orthorhombic K₂Se₃ (potassium triselenide) (space group #36) was studied in r2SCAN+rVV10, where its average Bader volume of K equals 21.6 Å3 and its average Bader volume of Se equals 35.3 Å3.

hexagonal NbFe₃ (space group #194) was studied in DFT-r2SCAN, where its average Bader volume of Nb equals 15.1 Å3 and its average Bader volume of Fe equals 12.7 Å3.

tetragonal AlAm₃O₅ (space group #140) was studied in DFT-r2SCAN, where its average Bader volume of Al equals 3.4 Å3, its average Bader volume of Am equals 18.5 Å3 and its average Bader volume of O equals 13.2 Å3.

Within DFT-r2SCAN, orthorhombic UPu₂S₅ (space group #62) is found to have an average Bader volume of U of 18.5 Å3, an average Bader volume of Pu of 19.9 Å3 and an average Bader volume of S of 23.6 Å3.

Within DFT-r2SCAN, monoclinic K₃Mg₂US₆ (space group #12) is found to have an average Bader volume of K of 20.6 Å3, an average Bader volume of Mg of 6.0 Å3, an average Bader volume of U of 18.3 Å3 and an average Bader volume of S of 32.3 Å3.

monoclinic Rb₂PuI₂Br₄ (space group #12) was studied in r2SCAN+U, where its average Bader volume of Rb equals 31.5 Å3, its average Bader volume of Pu equals 19.7 Å3, its average Bader volume of I equals 53.6 Å3 and its average Bader volume of Br equals 42.8 Å3.

orthorhombic Ta₂Ru₃Ga (space group #65) was studied in DFT-r2SCAN, where its average Bader volume of Ta equals 12.8 Å3, its average Bader volume of Ru equals 17.4 Å3 and its average Bader volume of Ga equals 12.1 Å3.

Within r2SCAN+U, rhombohedral TiV₂MoO₆ (space group #146) is found to have an average Bader volume of Ti of 7.0 Å3, an average Bader volume of V of 8.6 Å3, an average Bader volume of Mo of 12.1 Å3 and an average Bader volume of O of 11.9 Å3.

rhombohedral Y₈GeP₃Te₃ (space group #166) was studied in r2SCAN+rVV10, where its average Bader volume of Y equals 19.0 Å3, its average Bader volume of Ge equals 33.9 Å3, its average Bader volume of P equals 32.4 Å3 and its average Bader volume of Te equals 40.6 Å3.

triclinic Mn₂CrSe₄ (space group #2) was studied in DFT-r2SCAN, where its average Bader volume of Mn equals 11.7 Å3, its average Bader volume of Cr equals 10.9 Å3 and its average Bader volume of Se equals 26.8 Å3.

La2CrN3 (space group Immm) was studied in DFT-r2SCAN, where its average Bader volume of La equals 18.7 Å3, its average Bader volume of Cr equals 12.2 Å3 and its average Bader volume of N equals 14.0 Å3.

Within DFT-r2SCAN, monoclinic Eu₅O₄(SeO₃)₂I₃ (space group #12) is found to have an average Bader volume of Eu of 16.1 Å3, an average Bader volume of Se of 15.9 Å3, an average Bader volume of I of 44.9 Å3 and an average Bader volume of O of 13.8 Å3.